DFT results

| compound | system | method | remark | energy of the solute at its most stable segregation site minus that on a substitutional site in bulk NiSi [eV] |
|---|---|---|---|---|
| Zn substituting for Si at the (011) twin boundary in MnP-type NiSi | one solute atom per 0.66 nm² | RPBE | not checked against measurements | 0.08 |